Computed values

Rb8Rh3O8 (No. 12); DFT-HSE06; calculated band gap 0.00 eV